First-principles data

ZnTi₆Ge₃ (Cmcm, No. 63); r2SCAN; nearest neighbours (Zn–Ge): 2.46 Å; nearest neighbours (Ge–Ge): 2.55 Å; nearest neighbours (Ti–Ge): 2.57 Å; nearest neighbours (Ti–Zn): 2.58 Å
AlAgTi (Imma, No. 74); r2SCAN; width of hyperbolic range: 0.00 eV; mean interband ε2 from 800 to 2500 nm: 36
Ta₂FeBa₃O₉ (C2/m, No. 12); r²SCAN+U; largest spin moment within a sphere: 3.51 μB
C₁₁H₁₇ClPd (P1̄, No. 2); r²SCAN+SOC; valence spin splitting: 0.00 meV; valence spin splitting coefficient α: 0.00 eV Å; conduction spin splitting: 0.00 meV; conduction spin splitting coefficient α: 0.00 eV Å